Calculated properties

Task: estimate the ωB97M-V//ωB97X-D3(BJ) result for the gas-phase ion-pair formation e⁻ + WHCl3 → WCl3⁺ + H⁻ + e⁻ (remark: not checked against measurements; a ground state's spin is unsure).
Answer: thermochemical reaction threshold ΔE(0 K) 10.37 eV

Task: estimate the r2SCAN-D4//ωB97X-D3(BJ) result for the gas-phase dissociative ionization e⁻ + In(C5Me5) → In + C5Me5⁺ + 2 e⁻ (remark: not checked against measurements).
Answer: thermochemical reaction threshold ΔE(0 K) 9.33 eV

Task: estimate the B2GP-PLYP-D3(BJ)//ωB97X-D3(BJ) result for the gas-phase dissociative electron attachment e⁻ + NHMe → CH2=NH + H⁻ (parent molecule: methylaminyl radical) (remark: not checked against measurements).
Answer: thermochemical reaction threshold ΔE(0 K) 0.78 eV

Task: estimate the B2GP-PLYP-D3(BJ)//ωB97X-D3(BJ) result for the gas-phase dissociative electron attachment e⁻ + MgCp(NCO) → Mg(NCO)⁻ + Cp (remark: not checked against measurements).
Answer: thermochemical reaction threshold ΔE(0 K) 2.06 eV

Task: estimate the B2GP-PLYP-D3(BJ)//ωB97X-D3(BJ) result for the gas-phase dissociative ionization e⁻ + BOF → BO + F⁺ + 2 e⁻ (remark: not checked against measurements).
Answer: thermochemical reaction threshold ΔE(0 K) 24.23 eV

Task: estimate the B2GP-PLYP-D3(BJ)//ωB97X-D3(BJ) result for the gas-phase ion-pair formation e⁻ + IrBr → Ir⁺ + Br⁻ + e⁻ (remark: not checked against measurements; a ground state's spin is unsure).
Answer: thermochemical reaction threshold ΔE(0 K) 8.60 eV

Task: estimate the B2GP-PLYP-D3(BJ)//ωB97X-D3(BJ) result for the gas-phase dissociative ionization e⁻ + ZrCl2(OiPr) → ZrCl(OiPr)⁺ + Cl + 2 e⁻ (remark: not checked against measurements).
Answer: thermochemical reaction threshold ΔE(0 K) 11.67 eV

Q: What does r2SCAN-D4//ωB97X-D3(BJ) give for the gas-phase dissociative ionization e⁻ + GeOBr2 → GeOBr⁺ (rearranged) + Br + 2 e⁻ (remark: not checked against measurements)?
A: The thermochemical reaction threshold ΔE(0 K) is 11.89 eV.

Task: estimate the B2GP-PLYP-D3(BJ)//ωB97X-D3(BJ) result for fragmentation of a free ZrH molecule into the Zr⁻ anion and atomic hydrogen upon electron capture (remark: not checked against measurements; a ground state's spin is unsure; an atom's spin-orbit lowering may be too small).
Answer: thermochemical reaction threshold ΔE(0 K) 2.19 eV

Task: estimate the r2SCAN-D4//ωB97X-D3(BJ) result for the gas-phase dissociative electron attachment e⁻ + TiCl3(OiPr) → TiCl3⁻ + OiPr (remark: not checked against measurements).
Answer: thermochemical reaction threshold ΔE(0 K) 2.46 eV

Q: What does B2GP-PLYP-D3(BJ)//ωB97X-D3(BJ) give for the appearance of Cl⁺ from gaseous VOCl under electron impact (co-products: VO + 2 e⁻) (remark: not checked against measurements)?
A: The thermochemical reaction threshold ΔE(0 K) is 17.32 eV.

Task: estimate the r2SCAN-D4//ωB97X-D3(BJ) result for the gas-phase dissociative electron attachment e⁻ + AlMe2(SiMe3) → AlMe(SiMe3)⁻ + CH3 (remark: not checked against measurements).
Answer: thermochemical reaction threshold ΔE(0 K) 2.24 eV

Task: estimate the CCSD(T)//ωB97X-D3(BJ) result for the gas-phase dissociative ionization e⁻ + AlCl3(NCMe) → AlCl3 + MeCN⁺ + 2 e⁻ (NCMe: acetonitrile) (remark: not checked against measurements).
Answer: thermochemical reaction threshold ΔE(0 K) 13.36 eV

Q: What does ωB97M-V//ωB97X-D3(BJ) give for the gas-phase electron-impact dissociative ionization BH2(SiH3) + e⁻ → SiH3⁺ + BH2 + 2e⁻ (remark: not checked against measurements)?
A: The thermochemical reaction threshold ΔE(0 K) is 11.69 eV.

Q: What does CCSD(T)//ωB97X-D3(BJ) give for the gas-phase dissociative electron attachment e⁻ + OtBu → Me2CO + CH3⁻ (parent molecule: tert-butoxyl radical) (remark: not checked against measurements)?
A: The thermochemical reaction threshold ΔE(0 K) is 0.02 eV.

Q: What does ωB97M-V//ωB97X-D3(BJ) give for the gas-phase dissociative ionization e⁻ + α-terpinene → C10H15 (SMILES C[C](C)C1=CC=C(C)CC1) + H⁺ + 2 e⁻ (parent molecule: 1-isopropyl-4-methyl-1,3-cyclohexadiene)?
A: The thermochemical reaction threshold ΔE(0 K) is 16.74 eV.

Q: What does ωB97M-V//ωB97X-D3(BJ) give for the gas-phase dissociative electron attachment e⁻ + WI2 → WI⁻ + I (remark: not checked against measurements; includes a large, rough spin-orbit shift; a ground state's spin is unsure)?
A: The thermochemical reaction threshold ΔE(0 K) is 1.31 eV.

Q: What does PBE0-D3(BJ)//ωB97X-D3(BJ) give for the gas-phase dissociative electron attachment e⁻ + PhCF3 → C7H4F3⁻ (SMILES FC(F)(F)c1[c]cccc1) + H (parent molecule: trifluoromethylbenzene) (remark: not checked against measurements)?
A: The thermochemical reaction threshold ΔE(0 K) is 3.15 eV.

Task: estimate the CCSD(T)//ωB97X-D3(BJ) result for the gas-phase ion-pair formation e⁻ + Mg(NMe2) → Mg⁺ + NMe2⁻ + e⁻ (remark: not checked against measurements).
Answer: thermochemical reaction threshold ΔE(0 K) 8.42 eV

Q: What does ωB97M-V//ωB97X-D3(BJ) give for the EI fragmentation pathway RhS + e⁻ → Rh⁺ + S + 2e⁻ (gas phase) (remark: not checked against measurements; an atom's spin-orbit lowering may be too small)?
A: The thermochemical reaction threshold ΔE(0 K) is 10.67 eV.

Q: What does B2GP-PLYP-D3(BJ)//ωB97X-D3(BJ) give for the gas-phase dissociative ionization e⁻ + Mo(vinyl)F5 → Mo(vinyl)F4 + F⁺ + 2 e⁻ (remark: not checked against measurements)?
A: The thermochemical reaction threshold ΔE(0 K) is 20.46 eV.

Q: What does PBE0-D3(BJ)//ωB97X-D3(BJ) give for the formation of the PbOF⁺/F⁻ ion pair in electron collisions with free PbOF2 molecules (remark: not checked against measurements; a ground state's spin is unsure)?
A: The thermochemical reaction threshold ΔE(0 K) is 8.74 eV.

Q: What does B2GP-PLYP-D3(BJ)//ωB97X-D3(BJ) give for the gas-phase ion-pair formation e⁻ + WOCl4(SMe2) → WCl4(SMe2)⁺ + O⁻ + e⁻ (remark: not checked against measurements)?
A: The thermochemical reaction threshold ΔE(0 K) is 12.01 eV.

Q: What does PBE0-D3(BJ)//ωB97X-D3(BJ) give for the gas-phase dissociative ionization e⁻ + AlMeF2 → AlF2 + CH3⁺ + 2 e⁻ (remark: not checked against measurements)?
A: The thermochemical reaction threshold ΔE(0 K) is 13.49 eV.

Q: What does B2GP-PLYP-D3(BJ)//ωB97X-D3(BJ) give for the gas-phase DI channel e⁻ + MgClBr → 2e⁻ + MgBr⁺ + Cl (remark: not checked against measurements)?
A: The thermochemical reaction threshold ΔE(0 K) is 12.27 eV.

Q: What does r2SCAN-D4//ωB97X-D3(BJ) give for the electron-induced heterolysis TiCl(OH) → TiCl⁺ + OH⁻ in the gas phase (remark: not checked against measurements)?
A: The thermochemical reaction threshold ΔE(0 K) is 10.74 eV.

Q: What does CCSD(T)//ωB97X-D3(BJ) give for the gas-phase electron-impact dissociative ionization MoH(CO)3 + e⁻ → CO⁺ + MoH(CO)2 + 2e⁻ (remark: not checked against measurements)?
A: The thermochemical reaction threshold ΔE(0 K) is 15.39 eV.

Q: What does B2GP-PLYP-D3(BJ)//ωB97X-D3(BJ) give for the gas-phase dissociative ionization e⁻ + S(OH)(OEt) → S(OEt) + OH⁺ + 2 e⁻ (remark: not checked against measurements)?
A: The thermochemical reaction threshold ΔE(0 K) is 15.94 eV.

Q: What does B2GP-PLYP-D3(BJ)//ωB97X-D3(BJ) give for the TeO2Br + Br⁻ channel of DEA to gaseous TeO2Br2 (remark: not checked against measurements)?
A: The thermochemical reaction threshold ΔE(0 K) is -1.48 eV.

Task: estimate the PBE0-D3(BJ)//ωB97X-D3(BJ) result for the gas-phase dissociative electron attachment e⁻ + SiMe(OSiH3) → Si(OSiH3)⁻ + CH3 (remark: not checked against measurements).
Answer: thermochemical reaction threshold ΔE(0 K) 2.20 eV

Task: estimate the ωB97M-V//ωB97X-D3(BJ) result for the gas-phase DI channel e⁻ + IrF3 → 2e⁻ + IrF2⁺ + F (remark: not checked against measurements).
Answer: thermochemical reaction threshold ΔE(0 K) 13.69 eV

Q: What does ωB97M-V//ωB97X-D3(BJ) give for the gas-phase dissociative ionization e⁻ + ScCl3(PH3) → ScCl3⁺ + PH3 + 2 e⁻ (remark: not checked against measurements)?
A: The thermochemical reaction threshold ΔE(0 K) is 11.80 eV.